| Formula | Space group | System | Functional | Remark | Result |
|---|---|---|---|---|---|
| an O vacancy with added 2 H near the interface of amorphous HfO2 on amorphous SiO2 | - | 2.7 Å into the amorphous HfO2 from interface 1 | HSE06 hybrid DFT | one site in one model; the glass itself may hold the carrier; this method missed its lab check | defect level (0/-2) above EV of a-HfO2 4.86 eV |
| zincblende GaAs | - | O–Se complex (O_{As}–Se_{As}), charge +1, spin 1/2, about Cs symmetry, nucleus: As with 4 Ga at 2.43 to 2.46 Å, 6.32 Å from the atom with the most spin | r²SCAN on HSE06 geometries | this charge is never the stable one | Voronoi spin population of the atom 0.013 electrons |
| MgAl2O4 spinel | No. 227 | K atom occupying an Al lattice site | r²SCAN with HSE06 band edges + a polaron self-interaction correction | - | zero-phonon line for electron capture in charge state -1 4.40 eV; lattice relaxation energy for electron capture by the -1 charge state 1.25 eV; average phonon energy ⟨ħω⟩ for electron trapping at a defect of charge -1 72 meV; S (Huang–Rhys, lower bound) for e⁻ capture at q = -1 17.4; classical barrier height Eb for radiationless electron capture at defect charge -1 1.99 eV; 300 K emission peak width (FWHM) for capture of a CBM electron by the -1 charge state 0.75 eV |
| Zn on Hf's site near the interface of amorphous HfO2 on amorphous InGaZnO4 | - | 1.3 Å into the amorphous HfO2 from interface 2, at a site bonded to 6 O | r2SCAN meta-GGA | one site in one model; the glass itself may hold the carrier; includes a wider rearrangement of the stack; involves a charge at which the stack's own anions bond to each other; the same calculation in HSE06 missed its lab check | defect level (+2/0) above EV of a-InGaZnO4 0.70 eV; defect level (0/-2) above EV of a-InGaZnO4 1.17 eV |